Calculated properties

With PBEsol0, we obtain for ScYN2 in #164 a calculated E_gap of 1.49 eV.

With LDA, we obtain for beryllium sulfide in #129 a highest Γ-point phonon frequency of the simulation cell of 698.4 1/cm.

With GGA-PBEsol, we obtain for Cd4SSeTe2 in #111 a hole effective mass (harmonic mean over directions) of 0.136 m_e, a shear modulus (VRH average) of 14.73 GPa, a Young's modulus (Voigt–Reuss–Hill average) of 40.09 GPa, a c11 of 60.44 GPa and a c12 of 42.33 GPa.

Calculations on TiSi2Se6 in #162 with HISS yield a c33 of 142.0 GPa, a c44 of 60.92 GPa, a Poisson's ratio (Voigt–Reuss–Hill average) of 0.263, an aggregate compressional wave velocity VP of 5.643 km/s, a polycrystalline shear wave velocity of 3.202 km/s and a θD from the mean sound velocity of 390.2 K.